Computed values

According to TASK on r2SCAN+rVV10 geometries, a shorted capacitor of wurtzite AlN (0001) between IrAl(110) electrodes (8 cation planes thick, CsCl-type IrAl strained to fit the film, abrupt single-domain model) (remark: not checked against measurements; the electrode is strained by up to 5.8%; sensitive to the k-mesh) has an out-of-plane electric field Ez inside the film (negative if antiparallel to P) of 0.3 MV/cm.
At the PBEsol on r2SCAN+rVV10 geometries level, a shorted capacitor of polar (Pca21) Hf0.5Zr0.5O2 (001) between Mo(110) electrodes (8 cation planes thick, ordered alloy, bcc Mo strained to fit the film, abrupt single-domain model, polarization counted from cubic fluorite, with 1/2 O added and 1/2 H added for each outermost cation at its top interface, polarized away from the top interface) (remark: not checked against measurements) shows an out-of-plane electric field Ez inside the film (negative if antiparallel to P) of -2.0 MV/cm.
According to TASK on r2SCAN+rVV10 geometries, wurtzite AlN(0001) sandwiched between short-circuited Zr(0001) electrodes (8 cation planes thick, hcp Zr strained to fit the film, single domain) (remark: not checked against measurements; an electrode reconstructed; an interface reacted) has an out-of-plane electric field Ez inside the film (negative if antiparallel to P) of 3.4 MV/cm.
According to RPBE on r2SCAN+rVV10 geometries, a shorted capacitor of wurtzite AlN (0001) between WSi2(110) electrodes (8 cation planes thick, tetragonal WSi2 strained to fit the film, abrupt single-domain model) (remark: not checked against measurements; an electrode reconstructed) has an out-of-plane electric field Ez inside the film (negative if antiparallel to P) of 1.8 MV/cm.
According to RPBE on r2SCAN+rVV10 geometries, a shorted FeCAP made of (001)-oriented Pca21 HfO₂ and (0001)-oriented, nitrogen-terminated WN electrodes (8 cation planes thick, NiAs-type WN strained to fit the film, abrupt single-domain model, polarization counted from cubic fluorite) (remark: not checked against measurements; the electrode is strained by up to 6.7%; an electrode reconstructed) has an out-of-plane electric field Ez inside the film (negative if antiparallel to P) of 14.1 MV/cm.
According to r2SCAN+rVV10, wurtzite GaN(0001) sandwiched between short-circuited Re(0001) electrodes (8 cation planes thick, hcp Re strained to fit the film, abrupt single-domain model) (remark: not checked against measurements) has an out-of-plane electric field Ez inside the film (negative if antiparallel to P) of 5.0 MV/cm.
According to LDA on r2SCAN+rVV10 geometries, a wurtzite GaN(0001) capacitor with short-circuited Pt(111) electrodes (8 cation planes thick, fcc Pt strained to fit the film, abrupt single-domain model) (remark: not checked against measurements) has an out-of-plane electric field Ez inside the film (negative if antiparallel to P) of 0.4 MV/cm.
According to TASK on r2SCAN+rVV10 geometries, a shorted capacitor of tetragonal (P4mm) PbTiO3 (001) between Pt(001) electrodes (17 cation planes thick, ending in PbO, fcc Pt strained to fit the film, single domain, with Ba in place of all the outermost cations at its top interface, polarized toward the top interface) (remark: not checked against measurements; carriers spilled into the film in r2SCAN+rVV10, so barriers and fields reflect a pinned band edge, not the interface) has an out-of-plane electric field Ez inside the film (negative if antiparallel to P) of -4.4 MV/cm.
According to PBEsol on r2SCAN+rVV10 geometries, a shorted MIM structure with rhodium-terminated RhAl(001) plates and a (001)-oriented P4mm PbTiO₃ insulator (16 cation planes thick, ending in TiO2 below and PbO above, CsCl-type RhAl strained to fit the film, abrupt single-domain model, polarized toward the top interface) (remark: not checked against measurements; the electrode is strained by up to 7.8%) has an out-of-plane electric field Ez inside the film (negative if antiparallel to P) of -0.8 MV/cm.
At the PBEsol on r2SCAN+rVV10 geometries level, a short-circuited W(110)/Hf₀.₅Zr₀.₅O₂(001)/W(110) capacitor with a polar Pca2_1 film (8 cation planes thick, ordered alloy, bcc W strained to fit the film, abrupt single-domain model, polarization counted from cubic fluorite, with La in place of all the outermost cations and 1/2 O removed for each outermost cation at its top interface, polarized away from the top interface) (remark: not checked against measurements) shows an out-of-plane electric field Ez inside the film (negative if antiparallel to P) of -1.8 MV/cm.
According to r2SCAN+rVV10, a short-circuited Ru(0001)/Hf₀.₅Zr₀.₅O₂(111)/Ru(0001) capacitor with a polar Pca2_1 film (6 cation planes thick, ordered alloy, hcp Ru strained to fit the film, abrupt single-domain model, polarization counted from cubic fluorite, with 1/2 O removed and 1/2 F added for each outermost cation at its top interface, polarized away from the top interface) (remark: not checked against measurements) has an out-of-plane electric field Ez inside the film (negative if antiparallel to P) of 3.0 MV/cm.
At the LDA on r2SCAN+rVV10 geometries level, the Pt(001)/P4mm-BaTiO₃(001)/Pt(001) junction in short circuit (21 cation planes thick, ending in BaO, fcc Pt strained to fit the film, abrupt single-domain model) (remark: not checked against measurements) shows an out-of-plane electric field Ez inside the film (negative if antiparallel to P) of 0.9 MV/cm.
At the TASK on r2SCAN+rVV10 geometries level, a wurtzite AlN(0001) capacitor with short-circuited Rh(111) electrodes (8 cation planes thick, fcc Rh strained to fit the film, abrupt single-domain model) (remark: not checked against measurements) shows an out-of-plane electric field Ez inside the film (negative if antiparallel to P) of -0.6 MV/cm.
According to RPBE on r2SCAN+rVV10 geometries, a shorted capacitor of wurtzite AlN (0001) between CoSi2(110) electrodes (8 cation planes thick, fluorite-type CoSi2 strained to fit the film, abrupt single-domain model) (remark: not checked against measurements) has an out-of-plane electric field Ez inside the film (negative if antiparallel to P) of 6.1 MV/cm.
At the r2SCAN+rVV10 level, a shorted capacitor of tetragonal (P4mm) PbTiO3 (001) between Pd(001) electrodes (16 cation planes thick, ending in TiO2 below and PbO above, fcc Pd strained to fit the film, abrupt single-domain model, polarized toward the top interface) (remark: not checked against measurements) shows an out-of-plane electric field Ez inside the film (negative if antiparallel to P) of -1.6 MV/cm.
According to r2SCAN+rVV10, a shorted capacitor of wurtzite Al0.67Sc0.33N (0001) between Al(111) electrodes (8 cation planes thick, ordered alloy with zigzag chains of the rarer cation, fcc Al strained to fit the film, abrupt single-domain model, with 1/3 N removed and 1/3 O added for each outermost cation at its top interface, polarized away from the top interface) (remark: not checked against measurements) has an out-of-plane electric field Ez inside the film (negative if antiparallel to P) of 1.5 MV/cm.
According to PBEsol on r2SCAN+rVV10 geometries, a shorted capacitor of polar (Pca21) Hf0.5Zr0.5O2 (111) between Cr(111) electrodes (6 cation planes thick, ordered alloy, bcc Cr strained to fit the film, abrupt single-domain model, polarization counted from cubic fluorite) (remark: not checked against measurements; the electrode is strained by up to 6.0%; sensitive to spin) has an out-of-plane electric field Ez inside the film (negative if antiparallel to P) of 2.4 MV/cm.
According to self-consistent HSE06 on r2SCAN+rVV10 geometries, a slab of Pca2_1 ZrO₂(001) in contact on both sides with the Si face of short-circuited NiSi₂(001) electrodes (8 cation planes thick, fluorite-type NiSi2 strained to fit the film, abrupt single-domain model, polarization counted from cubic fluorite) (remark: not checked against measurements; the electrode is strained by up to 5.8%; an electrode reconstructed; a hybrid is unreliable in the metal) has an out-of-plane electric field Ez inside the film (negative if antiparallel to P) of -1.6 MV/cm.
At the LDA on r2SCAN+rVV10 geometries level, a shorted FeCAP made of (001)-oriented Pca21 ZrO₂ and (0001)-oriented, nitrogen-terminated MoN electrodes (8 cation planes thick, NiAs-type MoN strained to fit the film, abrupt single-domain model, polarization counted from cubic fluorite) (remark: not checked against measurements; the electrode is strained by up to 7.6%; an electrode reconstructed) shows an out-of-plane electric field Ez inside the film (negative if antiparallel to P) of 7.7 MV/cm.
According to r2SCAN+rVV10, the short-circuited Rh/o-Hf₀.₅Zr₀.₅O₂/Rh heterostructure (polar Pca2_1 phase, all layers (111)-oriented) (8 cation planes thick, ordered alloy, fcc Rh strained to fit the film, abrupt single-domain model, polarization counted from cubic fluorite) (remark: not checked against measurements) has an out-of-plane electric field Ez inside the film (negative if antiparallel to P) of 0.6 MV/cm.
According to RPBE on r2SCAN+rVV10 geometries, a shorted capacitor of wurtzite AlN (0001) between IrO2-ended SrIrO3(001) electrodes (8 cation planes thick, cubic perovskite SrIrO3 strained to fit the film, single domain) (remark: not checked against measurements; an electrode reconstructed; an interface reacted) has an out-of-plane electric field Ez inside the film (negative if antiparallel to P) of -2.6 MV/cm.
At the RPBE on r2SCAN+rVV10 geometries level, a wurtzite Al₀.₆₇Sc₀.₃₃N(0001) capacitor with short-circuited Pt(111) electrodes (6 cation planes thick, ordered alloy with zigzag chains of the rarer cation, fcc Pt strained to fit the film, abrupt single-domain model) (remark: not checked against measurements; the film is so thin that its interfaces distort its middle) shows an out-of-plane electric field Ez inside the film (negative if antiparallel to P) of 1.6 MV/cm.
According to LDA on r2SCAN+rVV10 geometries, a short-circuited WN(0001)/AlN(0001)/WN(0001) capacitor with a wurtzite film and N-terminated electrodes (8 cation planes thick, NiAs-type WN strained to fit the film, abrupt single-domain model) (remark: not checked against measurements; an electrode reconstructed; sensitive to spin) has an out-of-plane electric field Ez inside the film (negative if antiparallel to P) of 0.4 MV/cm.
According to TASK on r2SCAN+rVV10 geometries, a wurtzite Al₀.₆₇Sc₀.₃₃N(0001) capacitor with short-circuited Mo(110) electrodes (8 cation planes thick, ordered alloy with zigzag chains of the rarer cation, bcc Mo strained to fit the film, abrupt single-domain model, with 2/3 N added for each outermost cation at its top interface, polarized away from the top interface) (remark: not checked against measurements; an electrode reconstructed) has an out-of-plane electric field Ez inside the film (negative if antiparallel to P) of -2.8 MV/cm.